Calculations on a Zn atom (bonded to 4 O at 1.89 to 2.08 Å) in amorphous indium gallium zinc oxide with an atomic ratio of In:Ga:Zn = 5:1:6 (defect-free, quenched sample 6) with LAK on r2SCAN geometries (remark: such values missed their lab check; a learned potential made the glass) yield a ⁶⁷Zn quadrupole coupling constant (C_Q) of 17.9 MHz.

With HSE06//r2SCAN+rVV10, we obtain for the removal of one surface atom as SiF2(g) on Si(111), each top Si atom capped by one F, after adsorption of 1.7 F nm⁻² (1.15 nm² cell) (remark: not checked against measurements; a rebuilt layer, which a real surface needn't reach; an upper bound) a removal energy of the most easily removed site found, with surface species providing any ligands of 2.28 eV.

With HSE06, we obtain for P on Si's site next to a vacancy of C in 3C-SiC (space group F-43m) (3C polytype, charge 0, spin 1/2, about Cs symmetry, nucleus: P with 3 C at 1.86 Å, part of the defect, 3.19 Å from the atom with the most spin) (remark: the isotropic part lacks core polarization) a smallest-magnitude principal value of the ³¹P hyperfine tensor of -0.30 MHz, a median-magnitude eigenvalue of A(³¹P) of 6.32 MHz and a ³¹P principal hyperfine coupling constant (largest in magnitude) of 15.2 MHz.

With harmonic transition-state theory on rev-vdW-DF2, we obtain for the reaction Ru(acac)2(CO)2* + O* → Ru(acac)2(CO)* + CO2* on Ru(10-15) (acac: acetylacetonate) (remark: this method missed its lab check on barriers; a lower path, on which other bonds change too, may exist; the barrier may be far too high, as the path may not begin at the reactant's lowest pose; only an estimate, as no saddle converged) a log10(k$_f$/s⁻¹) at 200 °C, per site at unit coverages of -4.4, a log10(k$_f$/s⁻¹) at 300 °C, per site at unit coverages of -1.4 and a log10(k$_f$/s⁻¹) at 400 °C, per site at unit coverages of 0.7.

Calculations on the reaction N2H4* + Cl* → NH2NH* + HCl* on Mo(321) precovered with 7.2 Cl per nm² (1.11 nm² cell) with harmonic transition-state theory on r2SCAN+rVV10//rev-vdW-DF2 (remark: the same calculation in rev-vdW-DF2 missed its lab check on clean surfaces' barriers; the barrier may be too high, as the path starts above the reactants' lowest state) yield a log10(k$_f$/s⁻¹) at 200 °C, per site at unit coverages of -3.9, a log10(k$_f$/s⁻¹) at 300 °C, per site at unit coverages of -0.8, a log10(k$_f$/s⁻¹) at 400 °C, per site at unit coverages of 1.4 and a log10 of the reverse rate coefficient in s⁻¹ per surface site at 300 °C, for unit coverages of the reacting species of 11.0.

With PBEsol on r2SCAN geometries, we obtain for Ti migration by the interstitial mechanism in RuSi (space group Pm-3m) (remark: not checked against measurements) a 3D migration barrier of 2.13 eV, a solution energy at the highest saddle point, relative to bulk Ti of 7.80 eV, a true interstitial energy above the ground-state configuration on a host lattice site of 1.66 eV and an activation energy for migration as a true interstitial, with no stop on a host atom's site of 0.59 eV.

Calculations on an unsupported 8-cation-layer Hf$_{0.5}$Zr$_{0.5}$O$_2$ (210) slab cleaved from the antipolar Pbca phase (indexed on a 10.0 × 5.2 × 5.1 Å cell, Hf and Zr in alternate planes, with 3 H2O taken up on each face per 73 Å² cell) with one-shot HSE06 on r2SCAN+rVV10 orbitals and geometries (remark: not checked against measurements; sensitive to the arrangement of H; the k-mesh can miss a band edge) yield an electron affinity from the bulk band edge for the surface with the higher vacuum level of 1.68 eV and a bulk-referenced electron affinity (lower-vacuum-level side) of 1.60 eV.

With r2SCAN+rVV10, we obtain for a shorted capacitor of polar (Pca21) HfO2 (111) between Ru(0001) electrodes (6 cation planes thick, hcp Ru strained to fit the film, abrupt single-domain model, polarization counted from cubic fluorite, with 1/2 N added for each outermost cation at its top interface, polarized away from the top interface) (remark: the same calculation in HSE06 missed its lab check) an electron Schottky barrier height with polarization pointing away from the interface of 2.48 eV, an electron Schottky barrier height with polarization pointing toward the interface of 2.31 eV, a hole Schottky barrier height with polarization pointing away from the interface of 2.45 eV and a p-type Schottky barrier with polarisation pointing towards the interface of 2.62 eV.